r²SCAN gives the 193Ir Mössbauer spectrum of ZrIrZn (space group Cmcm) an iridium quadrupole splitting Δ of 0.36 mm/s, an EFG V$_{zz}$ (Ir) of 2.34 ×10²¹ V/m² and an asymmetry parameter of the electric field gradient at Ir of 0.09.
r²SCAN gives the 197Au nuclear gamma resonance (NGR) spectrum of rhombohedral Sc$_4$IrAu$_2$Zn (space group No. 166) a gold quadrupole splitting Δ of 0.19 mm/s, an EFG V$_{zz}$ (Au) of 1.78 ×10²¹ V/m² and an asymmetry parameter of the electric field gradient at Au of 0.00.
r²SCAN predicts that the 193Ir nuclear gamma resonance (NGR) spectrum of tetragonal SrIrSi$_3$ (space group No. 107) has an iridium quadrupole splitting Δ of -0.83 mm/s, an EFG V$_{zz}$ (Ir) of -5.41 ×10²¹ V/m² and an asymmetry parameter of the electric field gradient at Ir of 0.00.
r²SCAN gives the 197Au Mössbauer spectrum of HfPd3Au2 (space group Cmmm) a gold quadrupole splitting Δ of -1.15 mm/s, an EFG V$_{zz}$ (Au) of -10.9 ×10²¹ V/m² and an asymmetry parameter of the electric field gradient at Au of 0.04.
r²SCAN predicts that the 197Au nuclear gamma resonance (NGR) spectrum of tetragonal SrAgAu$_2$Ga (space group No. 119) has a gold quadrupole splitting Δ of -2.18 mm/s, an EFG V$_{zz}$ (Au) of -20.2 ×10²¹ V/m² and an asymmetry parameter of the electric field gradient at Au of 0.31.
r²SCAN predicts that the 193Ir nuclear gamma resonance (NGR) spectrum of tetragonal NiRhIrPt (space group No. 99) has an iridium quadrupole splitting Δ of 0.45 mm/s, an EFG V$_{zz}$ (Ir) of 2.93 ×10²¹ V/m² and an asymmetry parameter of the electric field gradient at Ir of 0.00.
r²SCAN predicts that the 197Au nuclear gamma resonance (NGR) spectrum of hexagonal Hf$_3$Ni$_2$Au$_3$ (space group No. 189) has a gold quadrupole splitting Δ of 3.25 mm/s, an EFG V$_{zz}$ (Au) of 29.2 ×10²¹ V/m² and an asymmetry parameter of the electric field gradient at Au of 0.55.
r²SCAN predicts that the 193Ir nuclear gamma resonance (NGR) spectrum of orthorhombic MgIrZn (space group No. 74) has an iridium quadrupole splitting Δ of -6.13 mm/s, an EFG V$_{zz}$ (Ir) of -39.2 ×10²¹ V/m² and an asymmetry parameter of the electric field gradient at Ir of 0.30.